Formula	Symmetry	Case	lab value	Functional	Result
SnPtS4	P-3m1, No. 164	Sb-on-Sn substitution, 1-in-4 doping, with +2% equibiaxial strain parallel to (0001)	-	PBE+D3(BJ)	lattice parameter a 3.687 Å; c-axis length 10.30 Å; mean dopant-site bond length (CN = 6) 2.642 Å; atomic volume change ΔΩ/Ω0 -0.195 %
2H-WTe2	P63/mmc, No. 194	-	WTe2 (orthorhombic, Pmn21): density 9.43 g/cm³ (298 K)	rev-vdW-DF2	lattice parameter a 3.549 Å; c-axis length 14.12 Å; calculated density 9.467 g/cm3; mean nearest-neighbour (NN) spacing 2.743 Å; mean spacing of neighbouring layers 7.058 Å
tetragonal MgF2	-	-	a = 4.621, c = 3.05 Å (sellaite, rutile type, 291 K, X-ray diffraction), density 3.18 g/cm³ (Irtran-1)	DFT-r2SCAN	lattice parameter a 4.622 Å; c-axis length 3.046 Å; calculated density 3.180 g/cm3; mean nearest-neighbour (NN) spacing 1.980 Å; mean nearest-neighbour (NN) distance of magnesium for a coordination number of 6 1.990 Å
ordered Hf0.8Ti0.2C	R-3m, No. 166	B-on-C substitution (site 3 of 3), 20% B-doped	-	DFT-r2SCAN	lattice parameter a 3.257 Å; c-axis length 40.21 Å; mean dopant-site bond length (CN = 6) 2.360 Å; atomic volume change ΔΩ/Ω0 2.300 %